Computed values

Calculations on La$_{6}$Ni$_{3}$Sn$_{14}$ [Pmm2] with r²SCAN yield an occupation n_5d per La atom of 2.3, a normalized first moment of the occupied La 5d projected density of states about E$_{F}$ of -2.38 eV, an occupation n_4f per La atom of 0.2, a normalized first moment of the occupied La 4f projected density of states about E$_{F}$ of -1.41 eV, an occupation n_3d per Ni atom of 8.9 and a normalized first moment of the occupied Ni 3d projected density of states about E$_{F}$ of -2.09 eV.

With HSE, we obtain for Ba$_{2}$InTe$_{4}$ [P$\bar{1}$] a computed band-gap energy of 1.2 eV.

Calculations on Y2Ni4GeSi3 [P-4m2] with r²SCAN yield a modulus of rigidity (G) of 70.9 GPa, an E-modulus of 183 GPa, a ν of 0.29, a density of 6.33 g/cm3, a bulk modulus under hydrostatic loading of 146 GPa and a universal anisotropy factor A$_{U}$ of 0.40.

With r²SCAN, we obtain for BaGe$_{2}$O$_{2}$N$_{2}$ [Pbcn] an enthalpy of formation of -1.4 eV atom⁻¹.